With DD-RSH-CAM with spin-orbit coupling, we obtain for Al$_2$CuNaTe$_4$ (#82) a computed E$_g$^dir − E$_g$ (DD-RSH-CAM) of 0.00 eV.
Calculations on Fe8O9 (P-1) with r2SCAN+U yield a bulk modulus of 157 GPa.